Computed values

We ran harmonic transition-state theory on optB88-vdW//rev-vdW-DF2 on the reaction cyclo[CH2CH2CH2CH2CH2]* → cyclo[CH2CH2CH2CH2CH]* + H* on Al/Rh-terminated RhAl(110) (remark: the same calculation in rev-vdW-DF2 missed its lab check on barriers) and found that its log10 of the forward rate constant in s⁻¹ at 200 °C is 3.6, its log10 of the forward rate constant in s⁻¹ at 300 °C is 5.2, its log10 of the forward rate constant in s⁻¹ at 400 °C is 6.4, its log10 of the reverse rate constant in s⁻¹ at 300 °C, per site at unit coverages is 9.3 and its log10 of the fraction of gas-phase collisions with the surface that lead to reaction at 300 °C is -5.5.
We ran optB88-vdW//r2SCAN+rVV10 on the reaction Hf(OtBu)4 → Hf(OtBu)3* + OtBu* (Hf(OtBu)4 = tetrakis(tert-butoxo)hafnium) on OH-terminated amorphous Al2O3 (7.2 OH nm⁻²) (cell footprint 2.22 nm²) (remark: r2SCAN+rVV10 missed its lab check on barriers; one patch of a glass that a learned potential made; the saddle may be that of another motion; the slab has a lower form) and found that its transition-state energy relative to the separated reactants is -1.38 eV.
When an isolated system of one neutral helium atom and one neutral beryllium atom (lowest-energy electronic solution found, head-on encounter, energy as ECM) is calculated with scalar-relativistic PBE0 (remark: not checked against measurements), the distance of closest approach at 1 eV is 1.679 Å, the distance of closest approach at 3 eV is 1.138 Å, the distance of closest approach at 10 eV is 0.790 Å, the distance of closest approach at 30 eV is 0.564 Å, the distance of closest approach at 100 eV is 0.3457 Å and the distance of closest approach at 300 eV is 0.1826 Å.
We ran rev-vdW-DF2//r2SCAN+rVV10 on the reaction C5H5* + H* → CpH (ligand's removal by adsorbed hydrogen; following CpH → C5H5* + H*) on pristine Mo(110) surface (cell cross-section 1.12 nm² parallel to the surface) (remark: not checked against measurements) and found that its reaction energy to the separated products is 3.22 eV, its reaction energy with products still adsorbed is 0.76 eV and its product desorption energy is 2.46 eV.
We ran rev-vdW-DF2 on r2SCAN+rVV10 geometries on one Ir atom on free-standing monolayer 1H-WSe2 with two neighbouring empty Se columns (remark: not checked against measurements; the top is a crossing of two electronic states; assumes that the spin changes freely; leaving the opening costs more) and found that its penetration barrier through the sheet from the landing site is 0.05 eV and its penetration barrier through the sheet from the most stable site is 0.43 eV.
We ran CCSD(T)//ωB97X-D3(BJ) on the reaction SnClBr3(g) → SnClBr2(g) + Br(g) (remark: not checked against measurements) and found that its BDE(0 K) is 2.99 eV.
When Se_C in 3C-SiC (net charge +2 e) is calculated with HSE06, the interatomic separation r(Se-Si) for the 4 Si atoms closest to Se is 2.23 Å and the Se–Si stretching force constant for the 4 nearest Si neighbors is 11.8 eV/Å².
When the gas-phase dissociative ionization e⁻ + Si(CH2Ph)F3 → SiF3 + CH2Ph⁺ + 2 e⁻ is calculated with r2SCAN-D4//ωB97X-D3(BJ) (remark: not checked against measurements), the reaction threshold energy from thermochemistry at 0 K is 10.76 eV.